Computed values

transgranular (lattice) diffusion of Se in fcc Ag by GGA-PBEsol (remark: the same calculation in r2SCAN missed its lab check) => vacancy-mediated migration barrier of substitutional Se on Ag sites, as an Se–vacancy pair 0.71 eV